Task: estimate the rev-vdW-DF2 result for the reaction Hf(CH3O)(MeCp)2N* → Hf(CH3O)(MeCp)2* + N* on Hf/N-terminated HfN(100).
Answer: transition-state Hf–N bond length for the bond being broken 3.21 Å, magnitude of the imaginary frequency at the transition state in the rigid-slab approximation 16 cm^-1, net charge on the adsorbate at the saddle point (Bader partitioning) -1.72 e and zero-point energy correction to the forward activation energy -0.06 eV